First-principles data

DFT-r2SCAN gives a freestanding 1.24 nm thick membrane with (111) surface orientation, made of orthorhombic TiSi2 (titanium disilicide) (space group Fddd, No. 70) (a < b < c setting, 20 atomic layers, Si-terminated on both faces with the cut 0.28 Å above the next Si layer, ordered N adlayer of 4.4 atoms/nm² on the top face) (remark: not checked against measurements; for the clean film: partly reconstructed from the ideal cut) an E_ads per N atom (vs. ½ N2, negative = exothermic, ZPE excluded) of -1.34 eV.